Q: What does RPBE give for Cu on Al's site paired with one Al vacancy in Cu2Al3 [P-3m1] (remark: the same calculation in r2SCAN missed its lab check on diffusion in compounds; its lowest form is Cu vacancy plus 2 × Cu on Al's site)?
A: The E_f,eff (300 °C, stoichiometric composition) is 0.17 eV.

Q: What does RPBE give for Rh-Si divacancy in Rh2Si [Pnma] (remark: the same calculation in r2SCAN missed its lab check on diffusion in compounds)?
A: The E_f,eff (300 °C, stoichiometric composition) is 2.52 eV.

Task: estimate the PBEsol result for Va(Ni) in Al3Ni [No. 62] (remark: the same calculation in r2SCAN missed its lab check on diffusion in compounds).
Answer: E_f,eff (300 °C, stoichiometric composition) 1.05 eV

Task: estimate the PBEsol result for the Zr adatom on Zr-terminated CuAl2-type Zr2Si(110) (ideal cut, lowest-energy termination) (remark: not checked against measurements; this ideal face wouldn't be stable in equilibrium).
Answer: E_f,eff (300 °C, stoichiometric bulk reference) 1.02 eV

Task: estimate the PBEsol result for the Mo vacancy on Al-terminated A15 Mo3Al(210) (ideal cut, lowest-energy termination) (remark: not checked against measurements; this ideal face wouldn't be stable in equilibrium).
Answer: E_f,eff (300 °C, stoichiometric bulk reference) -0.13 eV

Task: estimate the r2SCAN result for the Zr adatom on ZrSi(111) (CrB-type, Si/Zr-terminated) (ideal cut, lowest-energy termination) (remark: not checked against measurements; uses lower magnetic states in which it wasn't relaxed).
Answer: E_f,eff (300 °C, stoichiometric bulk reference) 2.75 eV

Task: estimate the RPBE result for the Si vacancy on Si-terminated C49 TiSi2(110) (top atoms shifted to the lowest form found in the cut's own cell) (remark: not checked against measurements; its lowest form is 2 × Si vacancy plus Si adatom; uses lower magnetic states in which it wasn't relaxed; another, rearranged cut of this plane is lower; this form of the face wouldn't be stable in equilibrium).
Answer: E_f,eff (300 °C, stoichiometric bulk reference) 0.26 eV

Task: estimate the PBEsol result for the Si vacancy on Hf/Si-terminated FeB-type HfSi(001) (ideal cut, lowest-energy termination) (remark: not checked against measurements; this ideal face wouldn't be stable in equilibrium).
Answer: E_f,eff (300 °C, stoichiometric bulk reference) 1.76 eV

Task: estimate the RPBE result for a vacancy on the Si sublattice at the Si/Ta-terminated (11-20) facet of TaSi2 (C40) (ideal cut, lowest-energy termination) (remark: not checked against measurements; its lowest form is Si vacancy plus Si on Ta's site plus Ta on Si's site; this ideal face wouldn't be stable in equilibrium).
Answer: E_f,eff (300 °C, stoichiometric bulk reference) 1.26 eV

Q: What does PBEsol give for the Al vacancy on the Al-terminated (210) surface of CsCl-type NiAl (ideal cut, lowest-energy termination) (remark: not checked against measurements)?
A: The E_f,eff (300 °C, stoichiometric bulk reference) is 0.50 eV.

Task: estimate the PBEsol result for Li vacancy in Al3Li [Pm-3m] (remark: the same calculation in r2SCAN missed its lab check on diffusion in compounds).
Answer: E_f,eff (300 °C, stoichiometric composition) 0.66 eV

Q: What does RPBE give for an adatom of aluminum on Al3Zr(111) (AuCu3 structure type) with both Al and Zr in the top layer (ideal cut) (remark: not checked against measurements)?
A: The E_f,eff (300 °C, stoichiometric bulk reference) is 0.87 eV.

Task: estimate the RPBE result for the Si adatom on CuAl2-structured Hf2Si(110) with Hf termination (top atoms shifted to the lowest form found in the cut's own cell) (remark: not checked against measurements; this form of the face wouldn't be stable in equilibrium).
Answer: E_f,eff (300 °C, stoichiometric bulk reference) 0.19 eV

Task: estimate the r2SCAN result for complex of one Al atom on an Ti site and one Ti vacancy in Al2Ti [No. 65] (with the a axis shorter than b) (remark: this method missed its lab check on diffusion in compounds; uses lower magnetic states in which it wasn't relaxed).
Answer: E_f,eff (300 °C, stoichiometric composition) 2.44 eV

Q: What does PBEsol give for a surface Si vacancy on Pd/Si-terminated Pd2Si(10-10) (Fe2P structure) (ideal cut, lowest-energy termination) (remark: not checked against measurements; the crystal distorts easily, so it may depend on the cell)?
A: The E_f,eff (300 °C, stoichiometric bulk reference) is 0.60 eV.

Task: estimate the r2SCAN result for Au–Al vacancy pair in AuAl2 [No. 225] (remark: this method missed its lab check on diffusion in compounds).
Answer: E_f,eff (300 °C, stoichiometric composition) 3.52 eV

Task: estimate the RPBE result for complex of one Al atom on an Ni site and one Ni vacancy in Ni5Al3 [No. 65] (with the a axis shorter than b) (remark: the same calculation in r2SCAN missed its lab check on diffusion in compounds).
Answer: E_f,eff (300 °C, stoichiometric composition) 1.30 eV

Q: What does PBEsol give for complex of one Ca atom on an Si site and one Si vacancy in CaSi [No. 63] (remark: the same calculation in r2SCAN missed its lab check on diffusion in compounds)?
A: The E_f,eff (300 °C, stoichiometric composition) is 3.87 eV.

Task: estimate the RPBE result for Lu vacancy in Al2Lu [Fd-3m] (remark: the same calculation in r2SCAN missed its lab check on diffusion in compounds).
Answer: E_f,eff (300 °C, stoichiometric composition) 1.71 eV

Task: estimate the RPBE result for the Al adatom on Al-terminated Os2Al3-type Ru2Al3(001) (ideal cut, lowest-energy termination) (remark: not checked against measurements; uses lower magnetic states in which it wasn't relaxed).
Answer: E_f,eff (300 °C, stoichiometric bulk reference) 1.77 eV

Q: What does r2SCAN give for Va(W) in W5Si3 [No. 140] (remark: this method missed its lab check on diffusion in compounds)?
A: The E_f,eff (300 °C, stoichiometric composition) is 0.50 eV.

Q: What does RPBE give for the Y adatom on Al/Y-terminated C15 Al2Y(110) (ideal cut, lowest-energy termination) (remark: not checked against measurements; its lowest form is Y on Al's site plus Al adatom; uses lower magnetic states in which it wasn't relaxed; this ideal face wouldn't be stable in equilibrium)?
A: The E_f,eff (300 °C, stoichiometric bulk reference) is 0.35 eV.

Task: estimate the PBEsol result for Ni(i) in Ni2Si [No. 62] (remark: not checked against measurements).
Answer: E_f,eff (300 °C, stoichiometric composition) 3.32 eV

Task: estimate the PBEsol result for the Ca adatom on Al-terminated I4/mmm Al4Ca(101) (ideal cut, lowest-energy termination) (remark: not checked against measurements; this ideal face wouldn't be stable in equilibrium).
Answer: E_f,eff (300 °C, stoichiometric bulk reference) -0.30 eV